Calculated properties

| Crystal | Case | Theory | Remark | Result |
|---|---|---|---|---|
| OC(O)CFO(a) → CFC(O)O(a) + O(a) on the Ir(100) facet | - | rev-vdW-DF2 | this method missed its lab check | activation barrier relative to the adsorbed reactant 0.82 eV |
| Rh(acac)(CO)₂(ads) → Rh(acac)(CO)(ads) + CO(ads) on Rh(211) at a precoverage of 11.2 H nm⁻² | 1.78 nm² cell, acac: acetylacetonate | RPBE//rev-vdW-DF2 | - | activation barrier relative to the adsorbed reactant 0.12 eV; TS energy vs. gas-phase reactant -0.23 eV; ΔE_a,app (covered − clean), with gas-phase reference states 1.38 eV |
| reaction Ni(tmeda)Cl2* → Ni(tmeda)Cl* + Cl* on Al/Ni-terminated NiAl(110) precovered with 3.0 CH3CH(CH2)CH3 per nm² | 1.64 nm² cell, tmeda: tetramethylethylenediamine | rev-vdW-DF2 | this method missed its lab check on clean surfaces' barriers; the barrier may be far too high, as the path may not begin at the reactant's lowest pose | activation barrier relative to the adsorbed reactant 0.44 eV; ΔE_a,app (covered − clean), with gas-phase reference states 0.58 eV |
| reaction Ru(C2H5)Cp(CO)2* → Ru(C2H4)Cp(CO)2* + H* on Ru(10-15) precovered with 8.9 O per nm² | cell cross-section 1.69 nm^2 | RPBE//rev-vdW-DF2 | the layer rearranges into a higher form than its reference, and a lower one may exist; the layer has a lower arrangement that the search missed; the search may have missed a lower arrangement of the layer; further bonds break past the saddle | activation barrier relative to the adsorbed reactant 1.99 eV |
| the reaction SiH2Br2* → SiHBr2* + H* on Si-terminated HfSi(210) (axes b < c < a) | - | optB88-vdW//rev-vdW-DF2 | the same calculation in rev-vdW-DF2 missed its lab check; it probably has a faster way to split | activation barrier relative to the adsorbed reactant 0.48 eV; TS energy vs. gas-phase reactant -1.52 eV |
| the reaction NO* → N* + O* on Al-terminated Ni2Al3(10-11) | - | r2SCAN+rVV10//rev-vdW-DF2 | the same calculation in rev-vdW-DF2 missed its lab check | activation barrier relative to the adsorbed reactant 0.10 eV |
| dissociation of adsorbed Mo((CH₃)₃CN)2Cl₂ into Mo((CH₃)₃CN)Cl₂* plus (CH₃)₃CN* on molybdenum ((110) facet) preloaded with 6.8 Cl per square nanometre | cell cross-section 1.75 nm^2 | r2SCAN+rVV10//rev-vdW-DF2 | the same calculation in rev-vdW-DF2 missed its lab check on clean surfaces' barriers; a ligand has nearly left the adsorbed molecule | activation barrier relative to the adsorbed reactant 0.75 eV |
| HCO* → CH* + O* on Al/Co-terminated CoAl(110) with 3.3 preadsorbed Al(CH₃) per nm² | cell cross-section 0.91 nm^2 | RPBE//rev-vdW-DF2 | the program warned about an electronic state | activation barrier relative to the adsorbed reactant 0.45 eV; reverse reaction barrier with respect to separately adsorbed products 1.27 eV; ΔE_a,app (covered − clean), with gas-phase reference states -0.05 eV |
| reaction Al(CH3)* → Al* + CH3* on Al-terminated Al3Ta(110) precovered with 9.3 C per nm² | cell cross-section 1.4 nm^2 | r2SCAN+rVV10//rev-vdW-DF2 | the same calculation in rev-vdW-DF2 missed its lab check on clean surfaces' barriers; the surface itself rearranges; the layer rearranges into a lower form than its reference; the layer has a lower arrangement that the search missed; counts from the reactant's rearranged layer; the top may be too high, as its layer is in a higher form than the reactant's; the search may have missed a lower arrangement of the layer; may include a further rebuilding of the surface; the top lies below the separated reactants or products | activation barrier relative to the adsorbed reactant -0.15 eV |